HSE06 hybrid DFT run on MoN2 (molybdenum dinitride) in P-6m2, (11-20) face, 11.5 Å film finished: E_vac − EF = 3.52 eV
GGA-PBEsol run on WPt12 in Im-3, (001) surface, 11.1 Å film finished: E_vac − EF = 5.55 eV
r2SCAN meta-GGA run on Mg3Sc4Hf in P4/mmm, (110) face, 6.8 Å film finished: E_vac − EF = 3.32 eV
r2SCAN+SOC run on MoReSe4 in Pmmn, 2D form, 4 layers finished: E_vac − EF = 4.34 eV
GGA-PBEsol run on BaPt2InSn in P2_1/m, (010) face, 4.7 Å film finished: E_vac − EF = 3.05 eV
r2SCAN meta-GGA run on Rh8Al in I4/mmm, (110) face, 22.7 Å film finished: E_vac − EF = 4.95 eV
GGA-PBEsol run on Y3IrO in Cmcm, (100) face, 3.7 Å film finished: E_vac − EF = 2.90 eV
r2SCAN meta-GGA run on Rh6CoPt2, (100) slab, about 11 Å thick (on the ordered crystal's own axes), with Cu for the outermost Rh (remark: doubtful) finished: E_vac − EF = 4.68 eV
r2SCAN meta-GGA run on Fe5Ga in Cmmm, (100) face, 7.8 Å film finished: E_vac − EF = 4.73 eV
GGA-PBEsol run on Sm2O2S (samarium oxysulfide) in P-3m1, (10-11) face, 8.9 Å film finished: E_vac − EF = 2.26 eV
r2SCAN meta-GGA run on ordered Sc0.75In0.25N in Pmmn, (100) face, 8.0 Å film finished: E_vac − EF = 3.71 eV
r2SCAN+SOC run on LaRhPdSbAs in P4/nmm, (100) face, 17.9 Å film finished: E_vac − EF = 4.14 eV